First-principles data

formula	system	functional	remark	surface-normal component of the infrared intensity per cell [km/mol]
α-cristobalite SiO2(101) with 4.9 single silanols per nm²	band of the O-H stretch of OH bonded to Si (2 modes per cell) at the reacting site before the step O-H* + SiH3(NiPr2) → O-SiH3* + HNiPr2, 1.6 nm² cell	DFT-PBEsol	not checked against measurements	3.4
bare Si(001)-2×1	band of the Si-H stretch of SiH bonded to Ge and two Si (one mode per cell) at the reacting site after the step SiH2Cl2(g) → SiHCl2* + H* (at the two atoms of one dimer (bare Si and bare Ge)), supercell cross-section 2.4 nm²	rev-vdW-DF2	not checked against measurements; the product may have lower forms	8.6